At the rev-vdW-DF2//r2SCAN+rVV10 level, the etch step (*Si)SiI3 + HF(g) + H2O(g) → *SiH + H2O(g) + SiI3F(g) (HF breaking the last Si-Si back bond, with H2O as the proton's relay) on slab of Si(111) whose top-layer atoms are each capped with one H (lateral cell size: 1.15 nm²) (remark: r2SCAN+rVV10 missed its lab check on barriers; the saddle covers only part of the step) shows a ΔE‡ relative to the adsorbed reactants of 1.92 eV, a transition-state energy relative to the separated reactants of 1.14 eV and a reverse activation energy relative to the adsorbed products of 2.35 eV. According to rev-vdW-DF2//r2SCAN+rVV10, the reaction RuO4 → RuO4 (which only trades O with the surface, and is left with no bond to it) on a-SiO2 surface covered with fluorine at 4.1 atoms/nm² (1.45 nm² periodic slab model) (remark: r2SCAN+rVV10 missed its lab check on barriers; one patch of a glass that a learned potential made; the slab has a lower form) has a transition-state energy relative to the adsorbed state of 2.28 eV and a transition-state energy relative to the separated reactants of 1.88 eV. At the HSE06-D3(BJ)//r2SCAN+rVV10 with a ωB97M-V cluster correction level, the etch step (*Si)2(*SiH)Ge(OH) + H2O(g) + H2O(g) → (*Si)(*SiH)Ge(OH)2 + *SiH + H2O(g) (H2O breaking the Ge-Si back bond, with a second H2O as the proton's relay) on H-terminated Si0.5Ge0.5(100)-(2×1) with one H per dimer atom (cleavage of the 2.41 Å bond of the Ge initially coordinated by O at 1.81 Å and Si at 2.40, 2.41 and 2.46 Å, cell area 1.22 nm²) (remark: r2SCAN+rVV10 missed its lab check on barriers; one random arrangement of the alloy) shows a ΔE‡ relative to the adsorbed reactants of 2.34 eV, a transition-state energy relative to the separated reactants of 1.42 eV and a reverse activation energy relative to the adsorbed products of 1.59 eV. According to rev-vdW-DF2//r2SCAN+rVV10, the reaction SiMe3* → SiMe2* + Me* (further dissociation; following SiMe3(NMe2) → SiMe3* + NMe2*; the grafted Si is bonded to one Pt of the surface) on unpassivated Pt(111) surface (1.07 nm² simulation cell) (remark: not checked against measurements; its electronic state is in doubt) has an activation barrier relative to the start of the reaction pathway of 0.57 eV and a ΔE‡_rev of 0.32 eV.